TiReCoSi (space group F4̄3m) by r²SCAN → net spin moment 0.00 μ_B/atom
CrFeP2 (space group Pmc21) by r²SCAN → net spin moment 0.00 μ_B/atom
Heusler YbPd₂Pb by r²SCAN+rVV10 (remark: the magnetic order is undecided) → net spin moment 0.10 μ_B/atom
NbSe₂Cl₂ (space group C2/m) by HSE06+D3 → net spin moment 0.00 μ_B/atom
CaZnAl₂ (space group Cmcm) by r²SCAN → net spin moment 0.00 μ_B/atom
diaspore (AlO(OH)) (space group Pnma) by r²SCAN+rVV10 → net spin moment 0.00 μ_B/atom
CuAl2-type Mo₂B by r²SCAN → net spin moment 0.00 μ_B/atom
CsMgPt₅Bi₂ (space group Amm2) by r²SCAN+rVV10 → net spin moment 0.00 μ_B/atom
LaAuSb2 (space group P4/nmm) by r²SCAN+rVV10 → net spin moment 0.00 μ_B/atom
Be₃Ga₇AlI₁₆ (space group P1) by r²SCAN+rVV10 → net spin moment 0.00 μ_B/atom
Rb₂ZrO₂S (space group Cmcm) by r²SCAN+rVV10 → net spin moment 0.00 μ_B/atom
Al3WN5 (space group P1) by r²SCAN → net spin moment 0.00 μ_B/atom
SnGeS2 (space group P21/m) by rev-vdW-DF2 → net spin moment 0.00 μ_B/atom
TiMoRu₂P₂ (space group P2₁/m) by r²SCAN (remark: the magnetic order is undecided) → net spin moment 0.07 μ_B/atom
MnCu₃ (space group Pm3̄m) by r²SCAN → net spin moment 0.00 μ_B/atom
rucklidgeite (PbBi₂Te₄) (space group R3̄m) by vdW-DF3-opt2 → net spin moment 0.00 μ_B/atom
ThTc₂B₂ (space group Fddd) by GGA-PBEsol → net spin moment 0.00 μ_B/atom
NaCl-type ThGe by GGA-PBE → net spin moment 0.00 μ_B/atom
KLiO (space group P4/nmm) by HSE06+D3 → net spin moment 0.00 μ_B/atom
Na₃BaLaO₄ (space group C2/m) by r²SCAN → net spin moment 0.00 μ_B/atom
Sm₂Cu₃Sn₆ (space group I4mm) by r²SCAN (remark: 4f moments left out) → net spin moment 0.00 μ_B/atom
Rb₂ZrF₆ (space group Cmcm) by r²SCAN → net spin moment 0.00 μ_B/atom
BaGeSi3O9 (space group P63) by r²SCAN → net spin moment 0.00 μ_B/atom
CaLaNi₄ (space group R3̄m) by r²SCAN → net spin moment 0.00 μ_B/atom